First-principles data

[r²SCAN] NbMnNiPt (space group Pmmm): Re(ε) at 633 nm = 7.2, imaginary part of the dielectric constant at a wavelength of 633 nm = 37
[r²SCAN] Ba2BiGaO6 (space group Fm-3m): Re(ε) at 633 nm = 4.7, imaginary part of the dielectric constant at a wavelength of 633 nm = 1.7
[r²SCAN] ScMgMo (space group P4/nmm): Re(ε) at 633 nm = -5.0, imaginary part of the dielectric constant at a wavelength of 633 nm = 23
[r²SCAN] Ca2TiPt4Si3 (space group P-4m2): Re(ε) at 633 nm = 1.9, imaginary part of the dielectric constant at a wavelength of 633 nm = 17
[r²SCAN] CaYAuZn (space group P4mm): Re(ε) at 633 nm = -6.1, imaginary part of the dielectric constant at a wavelength of 633 nm = 7.9
[r²SCAN] Zr6CuAl2 (space group P-62m): Re(ε) at 633 nm = -2.2, imaginary part of the dielectric constant at a wavelength of 633 nm = 25
[r²SCAN] NiHf2S4 (space group Fd-3m): Re(ε) at 633 nm = -0.66, imaginary part of the dielectric constant at a wavelength of 633 nm = 8.3
[r²SCAN] CaY4Se5 (space group I4/m): Re(ε) at 633 nm = -3.4, imaginary part of the dielectric constant at a wavelength of 633 nm = 1.7